{"formula": "Ta8Co3NiAl12", "sg": "R-3m", "xc": "r²SCAN", "lattice constant a [Å]": 10.13, "lattice constant c [Å]": 11.78, "density [g/cm³]": 9.544, "mean distance to the nearest neighbour [Å]": 2.588, "shortest distance from Al to its first shell of neighbours [Å]": 2.439, "longest distance from Al to its first shell of neighbours [Å]": 2.925}
{"formula": "Mg3Sn2Se2Te3", "sg": "C2/m", "xc": "GGA-PBEsol", "volume [Å³ per atom]": 26.0}
{"formula": "ordered In0.5Al1.5S0.5Te2.5", "sg": "Cm", "case": "at 1.5 GPa", "xc": "LDA", "remark": "doubtful", "hole mass (harmonic mean over directions) [m_e]": 0.636}
{"formula": "CoRu2Fe", "sg": "P4/mmm", "xc": "GGA-PBEsol", "energy of formation [eV per atom]": 0.14}
{"formula": "HfV2WO10", "sg": "P4", "xc": "mTASK", "remark": "doubtful", "hole mass (harmonic mean over directions) [m_e]": 0.549}
{"formula": "lanthanum yttrium oxide (LaYO3)", "sg": "Imma", "case": "+2% biaxial (100) strain at constant perpendicular cell length", "xc": "HSE", "mean electron mass [electron masses]": 0.62}
{"formula": "RaCaScNbO6", "sg": "F-43m", "xc": "HSE", "energy of formation [eV per atom]": -3.16}
{"formula": "Hf4TaC5", "sg": "I4/m", "xc": "AM05", "density of states within about 0.2 eV of the Fermi level [states/eV per atom]": 0.185}